First-principles data

amorphous HfO2 with 6.7 OH per nm², reaction O-H* + Hf(NMe2)4 → O-Hf(NMe2)3* + HNMe2 (Hf(NMe2)4 = tetrakis(dimethylamido)hafnium) at a full inhibitor layer of phenylphosphonic acid (bound by PhPO3H2 + OH* → PC6H5O3* + H* + H2O; 3.3 per nm²), less one molecule per cell,, 1.19 nm² cell, gas at 10 Pa by transition-state theory on optB88-vdW//r2SCAN+rVV10 (remark: not checked against measurements; one patch of a glass that a learned potential made; with estimated vibrations) -> base-10 logarithm of the per-site net rate in s⁻¹ at 150 °C, assuming no competing reactions 1.9, base-10 logarithm of the per-site net rate in s⁻¹ at 250 °C, assuming no competing reactions 0.5, base-10 logarithm of the per-site net rate in s⁻¹ at 350 °C, assuming no competing reactions -0.4
α-cristobalite SiO2(101) with a surface Si-H density of 4.9 nm⁻², reaction Si-H* + Ru(PhEt)(Et-chd) → Si-Ru(PhEt)(Et-chd·H)* (Ru(PhEt)(Et-chd) = (1-ethyl-1,4-cyclohexadiene)(ethylbenzene)ruthenium), 1.63 nm² cell, gas at 10 Pa by transition-state theory on r2SCAN+rVV10 (remark: this method missed its lab check on sticking probabilities; a lower path may exist; the product can fall back, so it assumes a further step that takes 1 s; with estimated vibrations) -> base-10 logarithm of the per-site net rate in s⁻¹ at 150 °C, assuming no competing reactions -12.8, base-10 logarithm of the per-site net rate in s⁻¹ at 250 °C, assuming no competing reactions -10.5, base-10 logarithm of the per-site net rate in s⁻¹ at 350 °C, assuming no competing reactions -9.8, base-10 logarithm of the per-site net rate in s⁻¹ at 450 °C, assuming no competing reactions -10.2
clean W(110), reaction HfCp(NMe2)3 → C11H22HfN3* + H* (by C-H scission; HfCp(NMe2)3 = (cyclopentadienyl)tris(dimethylamido)hafnium) at a full inhibitor layer of aniline (bound by aniline → C6H6N* + ½ H2; 2.7 per nm²), less one molecule per cell,, 1.48 nm² cell, gas at 10 Pa by transition-state theory on r2SCAN+rVV10 (remark: not checked against measurements; an unconfirmed saddle; assumes that the H is carried off; its electronic state is in doubt; with estimated vibrations) -> base-10 logarithm of the per-site net rate in s⁻¹ at 150 °C, assuming no competing reactions 4.1, base-10 logarithm of the per-site net rate in s⁻¹ at 250 °C, assuming no competing reactions 3.8, base-10 logarithm of the per-site net rate in s⁻¹ at 350 °C, assuming no competing reactions 2.3
bare (100) face of TiN, reaction Hf(MeCp)2Me2 → Hf(MeCp)2Me* + Me* (Hf(MeCp)2Me2 = dimethylbis(methylcyclopentadienyl)hafnium), 1.78 nm² cell, gas at 10 Pa by transition-state theory on r2SCAN+rVV10 (remark: this method missed its lab check on sticking probabilities; from a constrained structure, not a true saddle; its electronic state is in doubt; the product can fall back, so it assumes a further step that takes 1 s; with estimated vibrations) -> base-10 logarithm of the per-site net rate in s⁻¹ at 150 °C, assuming no competing reactions -5.0, base-10 logarithm of the per-site net rate in s⁻¹ at 250 °C, assuming no competing reactions -7.0, base-10 logarithm of the per-site net rate in s⁻¹ at 350 °C, assuming no competing reactions -8.3, base-10 logarithm of the per-site net rate in s⁻¹ at 450 °C, assuming no competing reactions -9.3
clean Cu(111), reaction C4H10O3P* → C4H9* + HO3P* at a full inhibitor layer of butylphosphonic acid (bound by BuPO3H2 → PC4H10O3* + ½ H2; 5.4 per nm²), 1.48 nm² cell by transition-state theory on r2SCAN+rVV10 (remark: this method missed its lab check on layers' densities and losses; a higher saddle may lie on the way; a surface atom is also pulled from its site; faster ways of decomposing weren't searched; other bonds change too; the product can fall back, so it assumes a further step that takes 1 s; the products may lie far above their lowest places; with estimated vibrations) -> base-10 logarithm of the per-site net rate in s⁻¹ at 150 °C, assuming no competing reactions -31.9, base-10 logarithm of the per-site net rate in s⁻¹ at 250 °C, assuming no competing reactions -25.8, base-10 logarithm of the per-site net rate in s⁻¹ at 350 °C, assuming no competing reactions -21.7
bare Ru(0001), reaction Ru(tmm)(CO)3 → Ru(tmm)(CO)2* + CO* (Ru(tmm)(CO)3 = tricarbonyl(trimethylenemethane)ruthenium) at a full inhibitor layer of (dimethylamino)dimethyl(octyl)silane (bound by SiMe2(nOct)(NMe2) → SiC12H28N* + ½ H2; 1.9 per nm²), less one molecule per cell,, 1.57 nm² cell, gas at 10 Pa by transition-state theory on rev-vdW-DF2//r2SCAN+rVV10 (remark: not checked against measurements; from a constrained structure, not a true saddle; the rate leaves out the wait in a deeper state, so may be far too fast; the reference layer relaxed to a lower form; the top may be a constrained point on the way into the layer; with estimated vibrations) -> base-10 logarithm of the per-site net rate in s⁻¹ at 150 °C, assuming no competing reactions 1.0, base-10 logarithm of the per-site net rate in s⁻¹ at 250 °C, assuming no competing reactions 0.7, base-10 logarithm of the per-site net rate in s⁻¹ at 350 °C, assuming no competing reactions 0.4